DFT results

At the DD-PBE0 on HSE06 geometries level, substitutional niobium on the hafnium site paired with substitutional fluorine on the oxygen site in baddeleyite-type HfO<sub>2</sub> (charge 0, spin 1, on the O site with 3 Hf at a mean 2.08 Å, about C1 symmetry, nucleus: Hf with 7 O at 2.02 to 2.26 Å, 3.92 Å from the atom with the most spin) (remark: hardly checked against measurements for such a metal; the isotropic part lacks core polarization) shows an isotropic hyperfine coupling constant of ¹⁷⁷Hf of 3.71 MHz and a ¹⁷⁷Hf dipolar HFC A<sub>dip</sub> (A∥ = A<sub>iso</sub> + 2A_dip) of -0.23 MHz.